DFT results

Task: estimate the r2SCAN+rVV10 result for Fm-3m Yb(111) on Pnma YF3(101).
Answer: shortest distance across 2.35 Å and interface dipole 0.167 eV

Task: estimate the r2SCAN+rVV10 result for cubic HoTe (100) on monoclinic Ga2O3 (100).
Answer: shortest distance across 3.02 Å and interface dipole -0.517 eV

Q: What does r2SCAN+rVV10 give for body-centered cubic Mo (110) on cubic C (110)?
A: The shortest distance across is 2.08 Å.

Q: What does r2SCAN+rVV10 give for face-centered cubic Pd (111) on hexagonal InN (0001)A?
A: The shortest distance across is 1.90 Å and the interface dipole is 0.465 eV.

Task: estimate the r2SCAN+rVV10 result for face-centered cubic Au (100) on loellingite FeAs2 (101), coincidence cell 2.
Answer: shortest distance across 2.48 Å and interface dipole 0.143 eV

Q: What does r2SCAN+rVV10 give for Fm-3m Ag(100) on F-43m CdSe(100)?
A: The shortest distance across is 2.74 Å and the interface dipole is -0.110 eV.

Q: What does r2SCAN+rVV10 give for P63/mmc Mg(10-11) on R-3m LaCuO2(01-12)?
A: The shortest distance across is 2.00 Å and the interface dipole is 1.48 eV.

Q: What does r2SCAN+rVV10 give for cubic Fe (110) on cubic MgAl2O4 (110)?
A: The shortest distance across is 1.99 Å and the interface dipole is 1.28 eV.

Q: What does r2SCAN+rVV10 give for Fm-3m TiN(100) on R-3m KLaS2(10-14)?
A: The shortest distance across is 2.71 Å and the interface dipole is 0.336 eV.

Q: What does r2SCAN+rVV10 give for Pnma PtSi(011) on P4/nmm PrOCl(001)?
A: The shortest distance across is 2.34 Å and the interface dipole is 0.502 eV.

Task: estimate the r2SCAN+rVV10 result for hexagonal MnAs (10-10) on tetragonal CdZnTe2 (100) [zincblende (110)].
Answer: shortest distance across 2.40 Å and interface dipole 0.275 eV

Task: estimate the r2SCAN+rVV10 result for Pm-3m Ti3AlN(100) on R-3m TlBiS2(0001), fit 2.
Answer: shortest distance across 2.45 Å and interface dipole 0.678 eV

Task: estimate the r2SCAN+rVV10 result for rhombohedral Bi2Te3 (0001) on cubic Si (111).
Answer: shortest distance across 2.62 Å

Q: What does r2SCAN+rVV10 give for orthorhombic RuB2 (100) on trigonal SrZn2As2 (0001), coincidence cell 2?
A: The shortest distance across is 2.19 Å and the interface dipole is 1.12 eV.

Task: estimate the r2SCAN+rVV10 result for cubic Fe (110) on cubic RuSi (110).
Answer: shortest distance across 2.18 Å and interface dipole -0.0178 eV

Task: estimate the r2SCAN+rVV10 result for tetragonal TiAl3 (112) on monoclinic Al2O3 (100).
Answer: shortest distance across 2.17 Å and interface dipole 0.583 eV

Q: What does r2SCAN+rVV10 give for P63/mmc C(0001) on R3m CsGeI3(11-20)?
A: The shortest distance across is 3.67 Å and the interface dipole is -0.0711 eV.

Q: What does r2SCAN+rVV10 give for monoclinic CoGe (001) on hexagonal YCuO2 (10-10)?
A: The shortest distance across is 1.87 Å and the interface dipole is -0.0726 eV.

Task: estimate the r2SCAN+rVV10 result for face-centered cubic Pd (111) on hexagonal MnTe (0001).
Answer: shortest distance across 2.51 Å and interface dipole 0.0200 eV

Task: estimate the r2SCAN+rVV10 result for cubic CdTe (110) on cubic Si (111), coincidence cell 4.
Answer: shortest distance across 2.52 Å

Q: What does r2SCAN+rVV10 give for Pm-3m BaMoO3(111) on P-3m1 CaCd2P2(0001)?
A: The shortest distance across is 2.44 Å and the interface dipole is 0.775 eV.

Q: What does r2SCAN+rVV10 give for K2NiF4-type Ba2ZrS4 (001) on trigonal SiO2 (01-11)?
A: The shortest distance across is 2.09 Å.

Q: What does r2SCAN+rVV10 give for face-centered cubic Au (111) on trigonal BaZnO2 (0001)?
A: The shortest distance across is 2.19 Å and the interface dipole is 0.981 eV.

Task: estimate the r2SCAN+rVV10 result for NaCl-type TbTe (100) on B1 MgO (100).
Answer: shortest distance across 2.36 Å and interface dipole 1.15 eV